With rev-vdW-DF2, we obtain for AlI$_4$ adsorbed on θ-CuAl$_2$(101) (Al/Cu-terminated) a nearest surface Al distance from adsorbate I of 3.09 angstrom, a nearest surface Cu distance from adsorbate I of 2.78 angstrom and a longest intra-adsorbate Al-I bond length of 2.63 angstrom.